DFT results

According to r2SCAN+rVV10, from the Fermi surface, TiP-type HfAs (P63/mmc) has a mean plasma frequency of 3.06 eV.

At the r2SCAN, from the Fermi surface level, Ba4Nb3O10 (I4/mmm) shows a mean plasma frequency of 3.42 eV.